DFT results

With DFT-LDA, we obtain for w-AlN:In with In at 8.33% of cation sites (fully relaxed, single Al$_{44}$In$_{4}$N$_{48}$ SQS) a static permittivity perpendicular to c (at fixed strain) of 8.38 and a static permittivity along c (at fixed strain) of 9.83.
Calculations on wurtzite ZnO ((0001) film at 0% biaxial strain) with DFT (PBEsol) (remark: not checked against measurements) yield a static permittivity perpendicular to c (at fixed strain) of 10.02 and a static permittivity along c (at fixed strain) of 10.87.
Calculations on wurtzite GaN with Lu on 33.3% of the cation sites ((0001) film at +1% biaxial strain, one quasi-random Ga32Lu16N48 cell) with r2SCAN meta-GGA (remark: not checked against measurements) yield a static permittivity perpendicular to c (at fixed strain) of 10.76 and a static permittivity along c (at fixed strain) of 13.69.
Calculations on wurtzite AlN co-doped with Mg (25% of cation sites) and Si (25% of cation sites) (fully relaxed, single Al$_{24}$Mg$_{12}$Si$_{12}$N$_{48}$ SQS) with r2SCAN meta-GGA yield a static permittivity perpendicular to c (at fixed strain) of 8.28 and a static permittivity along c (at fixed strain) of 9.47.
Calculations on wurtzite GaN with Er on 8.33% of the cation sites (stress-free, one quasi-random Ga44Er4N48 cell) with DFT (PBEsol) (remark: not checked against measurements) yield a static permittivity perpendicular to c (at fixed strain) of 10.54 and a static permittivity along c (at fixed strain) of 12.01.
Calculations on wurtzite AlN co-doped with Ca (4.17% of cation sites) and Si (4.17% of cation sites) (fully relaxed, single Al$_{44}$Ca$_{2}$Si$_{2}$N$_{48}$ SQS) with DFT-LDA yield a static permittivity perpendicular to c (at fixed strain) of 8.32 and a static permittivity along c (at fixed strain) of 9.86.
Calculations on w-GaN:Sc with Sc at 16.7% of cation sites ((0001) epitaxial film, -3% biaxial strain, alloy modeled by one Ga$_{40}$Sc$_{8}$N$_{48}$ SQS) with DFT (PBEsol) (remark: not checked against measurements) yield a static permittivity perpendicular to c (at fixed strain) of 10.16 and a static permittivity along c (at fixed strain) of 11.52.
Calculations on w-GaN:Sc with Sc at 8.33% of cation sites ((0001) epitaxial film, -1% biaxial strain, alloy modeled by one Ga$_{44}$Sc$_{4}$N$_{48}$ SQS) with r2SCAN meta-GGA (remark: not checked against measurements) yield a static permittivity perpendicular to c (at fixed strain) of 9.65 and a static permittivity along c (at fixed strain) of 10.98.
Calculations on wurtzite AlN with Lu on 33.3% of the cation sites ((0001) film at -3% biaxial strain, one quasi-random Al32Lu16N48 cell) with r²SCAN+rVV10 (remark: not checked against measurements) yield a static permittivity perpendicular to c (at fixed strain) of 9.13 and a static permittivity along c (at fixed strain) of 10.79.
With DFT (PBEsol), we obtain for w-GaN:Sc with Sc at 33.3% of cation sites ((0001) epitaxial film, -1% biaxial strain, alloy modeled by one Ga$_{32}$Sc$_{16}$N$_{48}$ SQS) (remark: not checked against measurements) a static permittivity perpendicular to c (at fixed strain) of 11.07 and a static permittivity along c (at fixed strain) of 13.24.
Calculations on wurtzite AlN co-doped with Be (8.33% of cation sites) and Hf (8.33% of cation sites) (fully relaxed, single Al$_{40}$Be$_{4}$Hf$_{4}$N$_{48}$ SQS) with DFT (PBEsol) yield a static permittivity perpendicular to c (at fixed strain) of 9.22 and a static permittivity along c (at fixed strain) of 13.19.
Calculations on w-Al$_{0.67}$Sc$_{0.33}$N:Gd with Gd at 2.08% of cation sites (fully relaxed, single Al$_{31}$Sc$_{16}$GdN$_{48}$ SQS) with r2SCAN meta-GGA yield a static permittivity perpendicular to c (at fixed strain) of 9.66 and a static permittivity along c (at fixed strain) of 13.11.
With HSE06 hybrid DFT, we obtain for wurtzite GaN co-doped with Sr (8.33% of cation sites) and Si (8.33% of cation sites) (fully relaxed, single Ga$_{40}$Sr$_{4}$Si$_{4}$N$_{48}$ SQS) (remark: not checked against measurements) a static permittivity perpendicular to c (at fixed strain) of 10.16 and a static permittivity along c (at fixed strain) of 11.50.
With DFT (PBEsol), we obtain for wurtzite AlN with Gd on 16.7% of the cation sites ((0001) film at 0% biaxial strain, one quasi-random Al40Gd8N48 cell) (remark: not checked against measurements) a static permittivity perpendicular to c (at fixed strain) of 9.94 and a static permittivity along c (at fixed strain) of 12.16.
With r2SCAN meta-GGA, we obtain for wurtzite Al0.75Sc0.25N with Zr on 6.25% of the cation sites and compensating vacancies on 2.08% of the cation sites ((0001) film at +3% biaxial strain, one quasi-random Al32Sc12Zr3N48 cell) (remark: not checked against measurements; linear only in small fields) a static permittivity perpendicular to c (at fixed strain) of 10.22 and a static permittivity along c (at fixed strain) of 18.18.
Calculations on wurtzite AlN co-doped with Ca (16.7% of cation sites) and Zr (16.7% of cation sites) ((0001) epitaxial film, 0% biaxial strain, alloy modeled by one Al$_{32}$Ca$_{8}$Zr$_{8}$N$_{48}$ SQS) with DFT (PBEsol) (remark: not checked against measurements) yield a static permittivity perpendicular to c (at fixed strain) of 10.85 and a static permittivity along c (at fixed strain) of 14.15.